Calculated properties

compound, case, method, remark, result
oxygen vacancy near the Al2O3/GaN(0001) interface, "amorphous Al2O3 on GaN(0001) (Ga face), interface no. 1, 4.8 Å from the interface into the Al2O3, site with 3 Al nearest neighbours", HSE06, one site in one model; a metastable level; not converged with the cell's size; this method missed its lab check; includes rebonding, "position of the vertical +1 → 0 level above the top of the valence band of GaN 3.29 eV; E_rel (q: +1 → 0, after the vertical transition) 1.71 eV; position of the vertical 0 → +1 level above the top of the valence band of GaN 0.01 eV; E_rel (q: 0 → +1, after the vertical transition) 1.56 eV; configuration coordinate displacement ΔQ for the +1/0 transition 4.5 amu^½ Å"
N vacancy near the interface of a Si3N4 layer on the polar faces of GaN, "amorphous Si3N4 on GaN(0001) (Ga face), interface no. 1, 5.1 Å from the interface into the Si3N4, site with 3 Si nearest neighbours", HSE06, one site in one model; includes a wider rearrangement of the stack; this method missed its lab check, "position of the vertical 0 → -1 level above the top of the valence band of GaN 3.75 eV; E_rel (q: 0 → -1, after the vertical transition) 0.90 eV; position of the vertical -1 → 0 level above the top of the valence band of GaN 1.95 eV; E_rel (q: -1 → 0, after the vertical transition) 0.90 eV; configuration coordinate displacement ΔQ for the 0/-1 transition 2.1 amu^½ Å"
nitrogen vacancy near the SiO2/GaN(1-100) interface, "distance from interface 2 into GaN = 1.8 Å, 4 bonds to Ga", HSE06, one site in one model; one charge is only metastable; not converged with the cell's size; this method missed its lab check; includes rebonding, "position of the vertical -3 → -2 level above the top of the valence band of GaN 4.16 eV; E_rel (q: -3 → -2, after the vertical transition) 0.34 eV; configuration coordinate displacement ΔQ for the -2/-3 transition 3.7 amu^½ Å"